Calculated properties

1. tetragonal Au4BN2Cl (P4/mmm): PET-OMat-S (machine-learned potential) formation energy 0.46 eV per atom
2. cubic SiGe3C4 (P-43m), +1.5% equibiaxial strain in (111): DFT (PBEsol) lattice constant a 4.551 Å, density 5.179 g/cm³, mean distance to the nearest neighbour 1.937 Å, shortest distance from C to its first shell of neighbours 1.903 Å, longest distance from C to its first shell of neighbours 1.995 Å, strain normal to the (111) plane -0.368 %